Calculated properties

Formula	Space group	Theory	Result
yttrium magnesium nitride Y₃MgN	Pm3̄m	DFT-r2SCAN	spin polarisation of the current, negative for the minority spin 0.00 %; lowest plasma frequency of any direction 1.82 eV; highest plasma frequency of any direction 1.82 eV; resistivity times mean free path 34.8 10⁻¹⁶ Ω m²; resistivity times mean free path, along the best axis 34.8 10⁻¹⁶ Ω m²; resistivity times mean free path, along the worst axis 34.8 10⁻¹⁶ Ω m²
NaCoAs	P4/nmm	r2SCAN+rVV10	spin polarisation of the current, negative for the minority spin 0.00 %; root-mean-square Fermi velocity 2.78 10⁵ m/s; lowest plasma frequency of any direction 1.64 eV; resistivity times mean free path 19.3 10⁻¹⁶ Ω m²; resistivity times mean free path, along the best axis 14.7 10⁻¹⁶ Ω m²; resistivity times mean free path, along the worst axis 52.6 10⁻¹⁶ Ω m²
yttrium aluminum oxide Y₃AlO	Pm3̄m	DFT-r2SCAN	spin polarisation of the current, negative for the minority spin 0.00 %; lowest plasma frequency of any direction 3.97 eV; highest plasma frequency of any direction 3.97 eV; resistivity times mean free path 14.8 10⁻¹⁶ Ω m²; resistivity times mean free path, along the best axis 14.8 10⁻¹⁶ Ω m²; resistivity times mean free path, along the worst axis 14.8 10⁻¹⁶ Ω m²
strontium tantalum oxide Sr₂Ta₅O₉	P4/mmm	DFT-r2SCAN	spin polarisation of the current, negative for the minority spin 0.00 %; lowest plasma frequency of any direction 1.12 eV; highest plasma frequency of any direction 3.81 eV; resistivity times mean free path 30.7 10⁻¹⁶ Ω m²; resistivity times mean free path, along the best axis 21.5 10⁻¹⁶ Ω m²; resistivity times mean free path, along the worst axis 211.7 10⁻¹⁶ Ω m²
scandium silicide Sc₃Si₂	P4/mbm	r2SCAN+rVV10	spin polarisation of the current, negative for the minority spin 24 %; root-mean-square Fermi velocity 2.55 10⁵ m/s; lowest plasma frequency of any direction 2.31 eV; resistivity times mean free path 21.4 10⁻¹⁶ Ω m²; resistivity times mean free path, along the best axis 19.8 10⁻¹⁶ Ω m²; resistivity times mean free path, along the worst axis 25.7 10⁻¹⁶ Ω m²
Ca3YTi4O12	Pm	r2SCAN+rVV10	spin polarisation of the current, negative for the minority spin 87 %; root-mean-square Fermi velocity 2.91 10⁵ m/s; lowest plasma frequency of any direction 1.93 eV; resistivity times mean free path 36.1 10⁻¹⁶ Ω m²; resistivity times mean free path, along the best axis 34.5 10⁻¹⁶ Ω m²; resistivity times mean free path, along the worst axis 39.6 10⁻¹⁶ Ω m²
Sr4Nb5O15	C2/m	DFT-r2SCAN	spin polarisation of the current, negative for the minority spin 0.00 %; lowest plasma frequency of any direction 3.59 eV; highest plasma frequency of any direction 3.73 eV; resistivity times mean free path 21.7 10⁻¹⁶ Ω m²; resistivity times mean free path, along the best axis 20.8 10⁻¹⁶ Ω m²; resistivity times mean free path, along the worst axis 22.7 10⁻¹⁶ Ω m²
niobium aluminum carbide Nb₄AlC₃	P6₃/mmc	DFT-r2SCAN	spin polarisation of the current, negative for the minority spin 0.00 %; lowest plasma frequency of any direction 2.28 eV; highest plasma frequency of any direction 3.42 eV; resistivity times mean free path 22.4 10⁻¹⁶ Ω m²; resistivity times mean free path, along the best axis 18.7 10⁻¹⁶ Ω m²; resistivity times mean free path, along the worst axis 36.7 10⁻¹⁶ Ω m²
CaCu₄In intermetallic	F4̄3m	DFT-r2SCAN	spin polarisation of the current, negative for the minority spin 0.00 %; lowest plasma frequency of any direction 5.12 eV; highest plasma frequency of any direction 5.12 eV; resistivity times mean free path 11.8 10⁻¹⁶ Ω m²; resistivity times mean free path, along the best axis 11.8 10⁻¹⁶ Ω m²; resistivity times mean free path, along the worst axis 11.8 10⁻¹⁶ Ω m²
Ir₃Au₂ intermetallic	R3̄m	DFT-r2SCAN	spin polarisation of the current, negative for the minority spin 9 %; lowest plasma frequency of any direction 5.43 eV; highest plasma frequency of any direction 6.76 eV; resistivity times mean free path 7.3 10⁻¹⁶ Ω m²; resistivity times mean free path, along the best axis 6.6 10⁻¹⁶ Ω m²; resistivity times mean free path, along the worst axis 9.1 10⁻¹⁶ Ω m²
Ac₄GeSe₃	R3̄m	DFT-r2SCAN	spin polarisation of the current, negative for the minority spin 0.00 %; lowest plasma frequency of any direction 2.86 eV; highest plasma frequency of any direction 3.14 eV; resistivity times mean free path 35.2 10⁻¹⁶ Ω m²; resistivity times mean free path, along the best axis 32.5 10⁻¹⁶ Ω m²; resistivity times mean free path, along the worst axis 42.4 10⁻¹⁶ Ω m²
Ca₂PdGa₇ intermetallic	P4̄m2	DFT-r2SCAN	spin polarisation of the current, negative for the minority spin 0.00 %; lowest plasma frequency of any direction 3.31 eV; highest plasma frequency of any direction 5.66 eV; resistivity times mean free path 17.1 10⁻¹⁶ Ω m²; resistivity times mean free path, along the best axis 13.6 10⁻¹⁶ Ω m²; resistivity times mean free path, along the worst axis 34.3 10⁻¹⁶ Ω m²
NaNi3S3	P63/m	r2SCAN+rVV10	spin polarisation of the current, negative for the minority spin 0.00 %; root-mean-square Fermi velocity 6.95 10⁵ m/s; lowest plasma frequency of any direction 0.66 eV; resistivity times mean free path 50.7 10⁻¹⁶ Ω m²; resistivity times mean free path, along the best axis 17.7 10⁻¹⁶ Ω m²; resistivity times mean free path, along the worst axis 762.7 10⁻¹⁶ Ω m²
magnesium chromium boride MgCr₂B₆	Immm	DFT-r2SCAN	spin polarisation of the current, negative for the minority spin 0.00 %; lowest plasma frequency of any direction 2.53 eV; highest plasma frequency of any direction 3.40 eV; resistivity times mean free path 17.4 10⁻¹⁶ Ω m²; resistivity times mean free path, along the best axis 14.1 10⁻¹⁶ Ω m²; resistivity times mean free path, along the worst axis 25.4 10⁻¹⁶ Ω m²
potassium niobium sulfide KNb₂S₄	Imm2	DFT-r2SCAN	spin polarisation of the current, negative for the minority spin 0.00 %; lowest plasma frequency of any direction 0.18 eV; highest plasma frequency of any direction 2.73 eV; resistivity times mean free path 34.4 10⁻¹⁶ Ω m²; resistivity times mean free path, along the best axis 22.0 10⁻¹⁶ Ω m²; root-mean-square Fermi velocity 3.29 10⁵ m/s
MoPt intermetallic	P4/mmm	DFT-r2SCAN	spin polarisation of the current, negative for the minority spin 0.00 %; lowest plasma frequency of any direction 3.69 eV; highest plasma frequency of any direction 5.47 eV; resistivity times mean free path 14.5 10⁻¹⁶ Ω m²; resistivity times mean free path, along the best axis 11.0 10⁻¹⁶ Ω m²; resistivity times mean free path, along the worst axis 17.2 10⁻¹⁶ Ω m²